Simulation summary

Q: What does PBE0-D3(BJ)/SMD//B3LYP-D4 with no outer waters give for the aqueous conversion of [MoO(H2O)5]²⁺ (distorted octahedral, singlet) to [Mo(OH)2(H2O)4]²⁺ (octahedral, triplet) (H₂O(l) used to balance the equation) (remark: not checked against measurements)?
A: The ΔG°(25 °C) is 6.1 kJ mol⁻¹.

Q: What does r2SCAN molecular dynamics give for the recoil ejection of Si(NH2) from the surface of Si(100)-(2×1), with one NH2 and one H on each dimer, and every NH2 on the same side of the row (COM kick to Si(NH$_2$) along the outward normal, 3 Si-Si bonds to slab, group's Si at depth 2.25 Å from topmost atom, A$_{cell}$ = 1.18 nm², T = 0 K) (remark: this method missed its lab check on differences between elements' cohesive energies; the threshold for a recoil of one of its atoms alone could be quite different)?
A: The threshold energy for recoil ejection is 8.28 eV and the minimum recoil energy for ejection over the removal energy at frozen geometry is 1.34.

Q: What does HSE06-D3//r2SCAN+rVV10 give for HfCp2Cl2 adsorbed on hydroxylated anatase TiO2(001), with 4.7 terminal OH per nm² (non-dissociative adsorption, θ = 0.78 nm⁻²) (remark: not checked against measurements; the real surface's reconstruction is left out)?
A: The adsorption energy, defined as E(adsorbate/surface) − E(surface) − E(free adsorbate) is -1.21 eV.

Q: What does HISS give for F_O in amorphous In-Ga oxide (In:Ga = 1:5) (site: O, original coordination: 2 Ga (1.87, 1.94 Å) + 1 In (2.16 Å), Fermi level: CBM, reference states: ½F$_2$ and ½O$_2$) (remark: a learned potential made the glass; not checked against measurements; one site in one model)?
A: The formation energy of the defect in the +1 charge state is 0.22 eV and the formation energy of the defect in the -1 charge state is -0.71 eV.

Task: estimate the r2SCAN with semicore states result for a Ga atom (bonded to 4 O at 1.82 to 1.89 Å) in a-Ga-Zn-O (cation ratio Ga:Zn = 2:1) (quenched, defect-free, sample ID 2) (remark: such values missed their lab check; a learned potential made the glass).
Answer: ⁷¹Ga C_Q 20.9 MHz

Q: What does r2SCAN+rVV10 give for benzaldehyde adsorbed on bare monoclinic WO3(001) (non-dissociative adsorption, θ = 0.92 nm⁻²)?
A: The shortest O-W bond length between adsorbate and surface is 2.24 Å, the maximum change in C–C bond length upon adsorption is -0.030 Å, the largest adsorption-induced change in C-O bond length is 0.027 Å and the largest adsorption-induced change in C-H bond length is -0.016 Å.

Task: estimate the PBEsol on HSE06 geometries result for a regular Si-Si bond with added F (charge -1; 1.2 Å into the Si from the interface; nearest its centre are F at 0.5 Å, Si at 2.1 Å and O at 2.5 Å) in a stack of nitrogen-containing SiO$_2$ on the (001) surface of silicon (remark: atoms' shifts narrowly missed their lab check; one small model of the interface; atoms move off their sites).
Answer: initial-state Si 2p binding energy shift due to the defect, for a single atom 2.1 Å from the defect centre 0.07 eV, initial-state O 1s binding energy shift due to the defect, for a single atom 2.5 Å from the defect centre -0.66 eV, initial-state Si 2p binding energy shift due to the defect, for a single atom 2.5 Å from the defect centre -0.86 eV, defect-induced Si 2p XPS binding energy shift in the initial-state approximation for the one atom of the lower-valued of 2 types located 2.7 Å from the center of the defect -0.48 eV, defect-induced Si 2p XPS binding energy shift in the initial-state approximation for the one atom of the higher-valued of 2 types located 2.7 Å from the center of the defect -0.40 eV and initial-state O 1s binding energy shift due to the defect, for a single atom 2.9 Å from the defect centre -0.34 eV

Q: What does r2SCAN ΔSCF on r2SCAN+rVV10 geometries give for a surface O atom (bonded to Zr, and to Hf of the adsorbate; accepting an H bond from O; 0.4 Å above the adsorbate-free surface's top heavy atom) beside the adsorbed product of the step O-H* + Hf(NEtMe)4 → O-Hf(NEtMe)3* + HNEtMe on hydroxylated monoclinic ZrO$_2$ ($\bar{1}$11) facet with 4.5 μ-OH groups per nm² (coverage = 0.75/nm2) (remark: its lab check passed, but had no case like this; the product may have lower forms)?
A: The binding energy E$_b$ of the oxygen 1s level with respect to the vacuum level of the surface without adsorbates (calibrated to one measured line) is 534.41 eV, the O 1s binding energy shift relative to the substrate peak is -0.25 eV, the initial-state contribution to the O 1s core-level shift relative to the substrate peak is -0.28 eV and the O 1s final-state shift vs. the substrate line is 0.03 eV.

Q: What does LAK on r2SCAN geometries give for an In atom (bonded to 5 O at 2.11 to 2.24 Å) in a-InGaZnO$_4$ at a low density of 4.75 g/cm³ (quenched, defect-free, sample ID 8) (remark: such values missed their lab check, which had only other elements; a learned potential made the glass)?
A: The ¹¹⁵In quadrupolar coupling constant C_Q is 204 MHz.

Q: What does a mean-field microkinetic model on rev-vdW-DF2 (worse than guessing on published processes) give for TiSi$_2$ thermal ALD with sequential TiF$_4$ and SiH$_2$I$_2$ pulses on Si-terminated C54-type TiSi$_2$(111) (doses: 10 Pa for 2 s then 100 Pa for 10 s, with 5 s purges) (remark: this model missed its lab check; some by-products' volatility is assumed; saturation is unsure, as dense layers rebuild the surface; no growth of TiSi2; that may be false, as this functional puts deposition too far uphill)?
A: The net Si loading per cycle at T = 100 °C is 0.0083 atoms/nm², the net Ti loading per cycle at T = 100 °C is 0.00 atoms/nm², the net Si loading per cycle at T = 200 °C is 0.25 atoms/nm² and the net Ti loading per cycle at T = 200 °C is 0.12 atoms/nm².

Q: What does transition-state theory on r2SCAN+rVV10 give for the etch step (*Ge)2(*GeH)GeF + HF(g) + NH3(g) → (*Ge)2GeF2 + *GeH2 + NH3(g) (HF breaking the Ge-Ge dimer bond, with NH3 as the proton's relay) on H-Ge(100) surface (2×1, 1 H on each dimer atom) (1.28 nm² surface cell) (remark: this method missed its lab check on barriers)?
A: The log10 of the elementary-step rate constant in s⁻¹ from the adsorbed state at T = 25 °C is -0.3, the log10 of the elementary-step rate constant in s⁻¹ from the adsorbed state at T = 250 °C is 5.0 and the log10 of the elementary-step rate constant in s⁻¹ from the adsorbed state at T = 600 °C is 7.9.

Q: What does r²SCAN give for substitutional iridium on an tungsten site in a-W$_{36}$Si$_{14}$N$_{50}$ (unweighted average over sites) (remark: a learned potential made the glass)?
A: The Ir Bader charge is -0.33 e, the volume enclosed by the zero-flux surfaces around Ir is 18.4 Å3, the local magnetic moment of Ir is 0.0 Bohr magnetons and the minimum interatomic distance to Ir is 2.12 Å.

Task: estimate the ωB97X-D3(BJ) result for gaseous AlH2(OH2)⁺ (singlet, cation of: aquadihydridoaluminium).
Answer: aluminum–hydrogen distance (centre to ligand) 1.550 Å, d(Al–O) 1.885 Å, ∠H–Al–H 148 degrees and ∠H–Al–O 106 degrees

Q: What does rev-vdW-DF2 give for solid In2(mmp)2(Me)4 (molecular crystal in the P21/c structure, primitive cell of 2 formula units)?
A: The d$_{avg}$(In–O) is 2.215 Å, the d$_{avg}$(In–C) is 2.171 Å, the minimum intermolecular H–H distance is 2.20 Å, the smallest intermolecular C–H separation is 2.85 Å, the smallest intermolecular O–H separation is 2.78 Å and the smallest intermolecular In–C separation is 4.18 Å.

Task: estimate the r2SCAN+rVV10 result for the GaCl$_3$ adsorption complex on OH-covered amorphous HfO$_2$, with 6.7 OH groups/nm² (non-dissociative adsorption, θ = 0.84 nm⁻²) (remark: not checked against measurements; one small patch, and a learned potential made the glass; counts from the monomer, though the vapour can be largely dimers; a bond of the surface opens).
Answer: adsorption energy, defined as E(adsorbate/surface) − E(surface) − E(free adsorbate) -2.39 eV

Task: estimate the HSE06 on r2SCAN geometries result for a Ga atom (bonded to 5 O; 3.81 Å from the defect) at interstitial H (charge -1; as H on metal; nearest metals Ga at 1.6 Å, Zn at 2.1 Å, Ga at 2.7 Å, Ga at 3.1 Å and Ga at 3.2 Å) in a-InGaZnO (In:Ga:Zn = 1:2:1) (remark: such values missed their lab check; a learned potential made the glass; usually not the lowest form at this charge; includes a lasting rearrangement of the glass).
Answer: ⁷¹Ga C_Q -9.3 MHz

Q: What does r2SCAN-D4//ωB97X-D3(BJ) give for gaseous TaMe2 (name: dimethyltantalum) (remark: not checked against measurements; a ground state's spin is unsure)?
A: The adiabatic electron affinity is 0.29 eV and the vertical electron detachment energy of the anion is 0.42 eV.

Q: What does r²SCAN give for heavily boron-doped Si$_3$Ge (P-4m2) with 12.5% germanium-site substitution (1.5×10²¹ cm⁻³) (ordered alloy phase, periodic dopants in the neutral charge state, lattice vectors of the r2SCAN-relaxed undoped host) (remark: not checked against measurements)?
A: The mean Δa/a$_0$ (free cell) is -1.036 %, the lattice strain parallel to c on releasing the cell constraint is -1.060 %, the lattice strain perpendicular to the c axis upon cell relaxation is -1.024 %, the (Δa/a)/N$_{dopant}$ is -6.87 Å3 and the computed ΔE$_g$ from dopant-induced strain only is -0.067 eV.

Task: estimate the transition-state theory with Eckart tunneling on CCSD(T)//ωB97X-D3(BJ) result for the gas-phase silylation reaction AlF$_3$ + SiH$_2$Cl$_2$ → Al(SiHCl$_2$)F$_2$ + HF (remark: not checked against measurements).
Answer: log10 of the high-pressure-limit rate constant (cm³ molecule⁻¹ s⁻¹) at 100 °C -39.4, log10 of the high-pressure-limit rate constant (cm³ molecule⁻¹ s⁻¹) at 200 °C -34.0, log10 of the high-pressure-limit rate constant (cm³ molecule⁻¹ s⁻¹) at 300 °C -30.4 and log10 of the high-pressure-limit rate constant (cm³ molecule⁻¹ s⁻¹) at 400 °C -27.8

Task: estimate the PBEsol on r2SCAN geometries result for an extra Ru atom in amorphous Al3O3N (charge 0, mean over cells' lowest sites) (remark: not checked against measurements; a learned potential made the glass).
Answer: formation energy with μ_Ru = E(bulk Ru) 4.22 eV and E$_{sol}$ vs. isolated Ru atom -3.55 eV

Q: What does PBE0-D3(BJ)//ωB97X-D3(BJ) give for an intermediate of the gas-phase silylation Pt(CH3)2(cod) + SiH4 → Pt(SiH3)(CH3)(cod) + CH4 (singlet, whose only reacting bonds are the old Pt-C and the new Pt-Si; cod: 1,5-cyclooctadiene) (remark: not checked against measurements)?
A: The relative enthalpy ΔH at 298 K (isolated reactants taken as zero) is 9.1 kJ mol⁻¹.

Task: estimate the GGA-PBEsol result for the band of the symmetric N-H stretch of weakly hydrogen-bonded NH2 bonded to Si (5 modes per cell) at the reacting site before the step Mo(CO)6 → Mo(CO)5* + CO on (0001) surface of β-Si$_3$N$_4$ bearing 6.0 NH$_2$ and 6.0 NH per square nanometer (cell area 1.5 nm²) (remark: such values missed their lab check in r2SCAN+rVV10).
Answer: harmonic vibrational frequency (intensity-weighted average) 3366 cm-1

Q: What does r²SCAN give for an N dangling bond (backed by two Si) near the interface of Si$_3$N$_4$ on the polar faces of GaN (4.8 Å into the amorphous Si3N4 from interface 2, the N face, (000-1), of GaN against Si3N4, total charge 0, reaction: N-H + H′2 → N-H′ + HH′) (remark: one path at one site in one model; not checked against measurements)?
A: The reaction energy is 0.00 eV.

Q: What does r2SCAN+rVV10 give for one CO molecule in methylated silica glass (SiCOH) with three Si atoms per methyl group (simulation cell Si$_{30}$C$_{10}$O$_{55}$H$_{30}$) (in the limiting constriction of one cell, whose centre lies 1.69 Å from the nearest atom of the undistorted network, shortest contact 2.41 Å for O···H) (remark: the glass is a bond-switching model)?
A: The length of the jump through the saddle point is 7.2 Å, the maximum net displacement of a glass atom in the jump over the barrier is 1.9 Å, the activation energy for that single hop out of the shallower well (coarser computational settings) is 0.55 eV and the diffusion barrier of that individual hop from its more stable site, with coarser settings is 0.64 eV.

Task: estimate the transition-state theory on HSE06-D3(BJ)//r2SCAN+rVV10 result for the reaction MoO2Cl2 → MoO2Cl2* (in which the surface's O-Si bond parts) at a full inhibitor layer of aniline (bound by aniline → C6H6N* + H*; 1.4 per nm²) on dehydrated a-SiO$_2$ (1.4 free OH nm⁻², strained and exposed Si) (supercell area 1.45 nm², p$_{gas}$ = 10 Pa) (remark: not checked against measurements; one patch of a glass that a learned potential made; the product can fall back, so it assumes a further step that takes 1 s; the slab has a lower form; with estimated vibrations).
Answer: common logarithm of the net per-site reaction rate in s⁻¹ at 250 °C, competition from other reactions ignored -3.2, common logarithm of the net per-site reaction rate in s⁻¹ at 400 °C, competition from other reactions ignored -5.7 and common logarithm of the net per-site reaction rate in s⁻¹ at 550 °C, competition from other reactions ignored -7.2

Task: estimate the r²SCAN result for the lithium tantalum oxide LiTaO$_3$ (R3c, rhombohedral) (LiNbO$_3$-type, uniaxial compression along [0001], other stress components relaxed) (remark: past the first instability in r2SCAN).
Answer: stiffness of the softest long-wavelength acoustic mode at 14% compressive strain -43.7 GPa, stiffness of the softest long-wavelength acoustic mode at 16% compressive strain -946.3 GPa, stiffness of the softest long-wavelength acoustic mode at 18% compressive strain -173.4 GPa, stiffness of the softest long-wavelength acoustic mode at 20% compressive strain -330.0 GPa and stiffness of the softest long-wavelength acoustic mode at 29% compressive strain -664.3 GPa

Task: estimate the HSE06 on r2SCAN+rVV10 geometries result for Zn-Ti co-doped wurtzite GaN with 16.7% Zn and 16.7% Ti on the cation sites (zero stress, single Ga$_{32}$Zn$_8$Ti$_8$N$_{48}$ SQS, lowest-energy unconstrained switching path found, 48 f.u. reversed).
Answer: computed band gap (at the transition state) 2.51 eV

Task: estimate the transition-state theory on ωB97M(2)//PBE0-D3(BJ) result for the gas-phase reaction Si(tBu)4 → SiH(tBu)3 + Me2C=CH2 (remark: not checked against measurements).
Answer: log10 of the first-order rate coefficient at the high-pressure limit, in s⁻¹, at 200 °C -28.1, log10 of the first-order rate coefficient at the high-pressure limit, in s⁻¹, at 300 °C -20.6 and log10 of the first-order rate coefficient at the high-pressure limit, in s⁻¹, at 400 °C -15.4

Task: estimate the CCSD(T)//ωB97X-D3(BJ) result for dissociative electron ionisation of an isolated RhBr$_2$ molecule giving neutral RhBr, Br⁺ and 2 outgoing electrons (remark: not checked against measurements).
Answer: thermodynamic threshold (T = 0 K) 14.24 eV

Q: What does r2SCAN ΔSCF give for an In atom (neighbours O at 2.13, 2.18, 2.19, 2.21 and 2.34 Å; H at 2.01 Å; nearest metal Zn at 3.12 Å; 2.01 Å from the defect) at an O vacancy holding two H (charge 0; as two H on metals; the missing O was bonded to 3 In; nearest metals In at 2.0 Å, In at 2.4 Å, In at 2.5 Å, In at 2.6 Å and In at 3.1 Å) in a-InGaZnO (In:Ga:Zn = 5:1:6) (remark: not checked against measurements; a learned potential made the glass; includes a lasting rearrangement of the glass)?
A: The In 3d core-level shift (CLS) from the mean In binding energy in the pristine film is -0.17 eV.

Task: estimate the rev-vdW-DF2 result for dissociation of adsorbed SiBr$_3$I into SiBr$_2$I* and Br* on Si-terminated NbSi$_2$(10$\bar{1}$2) (remark: not checked against measurements).
Answer: ΔE of reaction with adsorbates at infinite separation -1.57 eV

Q: What does PBE0-D3(BJ)//ωB97X-D3(BJ) give for the CO⁺ + FeI$_2$(CO)$_3$ + 2e⁻ fragmentation channel of gas-phase FeI$_2$(CO)$_4$ under electron impact (remark: not checked against measurements; a ground state's spin is unsure)?
A: The thermodynamic threshold (T = 0 K) is 15.12 eV.